Within r²SCAN+U, KCu7CdO2(SeO3)2Cl9 (P63/mmc) is found to have a shortest O–Se bond length of 1.70 Å, a shortest Cu–O bond length of 1.90 Å, a shortest Cu–Cl bond length of 2.43 Å, a shortest Cd–Cl bond length of 2.63 Å and a shortest K–Cl bond length of 3.16 Å. orthorhombic BeCs₂GeSe₄ (Fddd, #70) was studied in r²SCAN+rVV10, where its shortest Be–Se bond length equals 2.28 Å, its shortest Ge–Se bond length equals 2.35 Å and its shortest Cs–Se bond length equals 3.67 Å. Tl2CdFeCl6 (P4mm) was studied in r²SCAN+U+rVV10, where its shortest Fe–Cl bond length equals 2.45 Å, its shortest Cd–Cl bond length equals 2.50 Å and its shortest Tl–Cl bond length equals 3.49 Å. Within r2SCAN, monoclinic B₄Co₃Mn (Pm, #6) is found to have a smallest boron–boron separation d_min of 1.80 Å, a shortest Co–B bond length of 2.07 Å and a shortest Mn–B bond length of 2.12 Å. Within r2SCAN, monoclinic In₃Mg₇ (C2/m, #12) is found to have a shortest Mg–In bond length of 3.08 Å and a smallest magnesium–magnesium separation d_min of 3.13 Å. Within r2SCAN, Ba3PtGa3 (C2/m) is found to have a shortest Pt–Ga bond length of 2.56 Å, a smallest gallium–gallium separation d_min of 2.78 Å and a shortest Ba–Ga bond length of 3.34 Å. Within r2SCAN, triclinic CaIrLa₃ (P-1, #2) is found to have a shortest La–Ir bond length of 2.77 Å and a shortest Ca–Ir bond length of 2.91 Å. Within r²SCAN+rVV10, orthorhombic BaCuScTe₃ (Cmcm, #63) is found to have a shortest Cu–Te bond length of 2.61 Å, a shortest Sc–Te bond length of 2.92 Å and a shortest Ba–Te bond length of 3.46 Å. hexagonal Ca₃Ge₅ (P-62m, #189) was studied in r2SCAN, where its smallest germanium–germanium separation d_min equals 2.50 Å and its shortest Ca–Ge bond length equals 3.15 Å. Within r²SCAN+rVV10, triclinic C₂₀H₁₄O₂ (P-1, #2) is found to have a shortest H–O bond length of 0.99 Å, a shortest C–H bond length of 1.08 Å and a smallest carbon–carbon separation d_min of 1.36 Å. monoclinic Cs₃La₂NpTe₆ (C2/m, #12) was studied in r²SCAN+rVV10, where its shortest Np–Te bond length equals 3.19 Å, its shortest La–Te bond length equals 3.24 Å and its shortest Cs–Te bond length equals 3.80 Å. Within r²SCAN+U, rhombohedral CoGa₃Na₃O₈ (R-3m, #166) is found to have a shortest Co–O bond length of 1.90 Å, a shortest Ga–O bond length of 1.99 Å and a shortest Na–O bond length of 2.36 Å.